Simulation summary

Q: What does LDA give for a 2D sheet of BiSb$_3$Se$_3$Te$_3$ (remark: doubtful: it includes the strain energy of another functional's geometry)?
A: The mixing energy relative to isostructural BiSb$_3$Te$_6$ and BiSb$_3$Se$_6$ sheets is 11.34 meV/atom.

Q: What does PBEsol+D3(BJ) give for a sheet of BiSb3TeSe5 (remark: doubtful: it includes the strain energy of another functional's geometry)?
A: The mixing energy relative to isostructural BiSb$_3$Te$_6$ and BiSb$_3$Se$_6$ sheets is 24.35 meV/atom.

Q: What does PET-OMAD-S (machine-learned potential) give for a sheet of BiSb3Te5Se?
A: The mixing energy relative to isostructural BiSb$_3$Te$_6$ and BiSb$_3$Se$_6$ sheets is 10.66 meV/atom.